Computed values

- AgHg2GaTe4 (space group I-42m, #121): r²SCAN r2SCAN-calculated ε_inf 13.02
- In6WO12 (space group R-3, #148), carriers: electrons: HSE minimum vertical separation between the two lowest conduction bands near the CBM (HSE06, up to 5 eV) 0.85 eV